r2SCAN+rVV10 run on C4N4S3 [P2_1/m] finished: bulk modulus K = 14 GPa
r²SCAN run on Fe2Ni7 [P-31m] finished: bulk modulus K = 207 GPa